{"formula": "film of cubic NaH(100) on rhombohedral LiCoO2(0001)", "xc": "r2SCAN+rVV10 with HSE06 band edges", "valence-band offset (NaH minus LiCoO2) [eV]": 0.980, "conduction-band offset (NaH minus LiCoO2) [eV]": 1.62}